Simulation summary

Crystal & Space group & Functional & Result \\
\hline
B2 Ba2 Ca1 O6 & C2/m, no. 12 & r²SCAN & magnetic moment 0.00 μ_B/atom \\
Lu2RhIr & Fm-3m & r²SCAN & resistivity ρ at 300 K 4.3 micro-ohm cm \\
thorium platinum germanide Th$_2$PtGe$_2$ & P-3m1, no. 164 & PET-MAD, Reuss's bound at 300 K (on a structure that the potential relaxed and DFT didn't) & K$_R$ (300 K, MLIP) 98 GPa \\
intermetallic SrMgAu & Pnma, no. 62 & r²SCAN & smallest principal plasma frequency ħω_p 3.35 eV; solar-weighted absorptance of a planar surface 32 %; plasmonic quality factor −ε$_1$/ε$_2$ at 350 nm 0.99; optical reflectivity at a wavelength of 350 nm 55 %; daylight transmittance at a film thickness of 10 nm 31 %; ΔR between polarizations at 350 nm 15 points \\